a free-standing (101) film of 6 cation layers cut from anatase (I41/amd) TiO2, 2×1 cell, bare, doped with 2 Gd for Ti and 1 O vacancy per 39 Å² cell, dopants in the outermost cation layer | r2SCAN+rVV10 (remark: not checked against measurements) | mean effective coordination number of Gd 4.9 | mean bond length of Gd 2.253 Å | mean Bader charge of Gd 2.12 e | shortest distance from Gd to Gd 3.77 Å | shortest distance from Gd to O vacancy 0.57 Å | mean change in the bond vectors far from the dopants 0.02 Å
reaction Ru(Me-amd)2(CO)2(g) → Ru(s) + 2 CH3NC(CH3)NCH2(g) + 2 CO(g) + H2(g), Me-amd: N,N'-dimethylacetamidinate | RPBE//rev-vdW-DF2 (remark: this method missed its lab check, putting depositions too far uphill) | reaction free energy with each gas at 1 bar (300 °C) -0.09 eV